Bi2PtO6 (space group Pna21) by r²SCAN+rVV10 -> net magnetization 0.0 Bohr magnetons per atom
CuMnOSe (space group P-1) by r²SCAN+rVV10 (remark: the magnetic order is undecided) -> maximum magnetic moment on an individual atom 3.92 μB, saturation magnetic polarisation Js 0.00 T, abs(P(EF)) 0.00 %, energy of the lowest non-ferromagnetic order relative to the ferromagnetic state -67 meV per magnetic atom